DFT results

| crystal | case | functional | remark | ¹⁷O QCC (C_Q) [MHz] | EFG asymmetry parameter η |
|---|---|---|---|---|---|
| amorphous 2:1:1 indium-gallium-zinc oxide | O atom (bonded to 1 In and 2 Ga at 1.84 to 2.06 Å), defect-free, quenched sample 3 | DFT-r2SCAN | such values missed their lab check; a learned potential made the glass | 5.23 | 0.33 |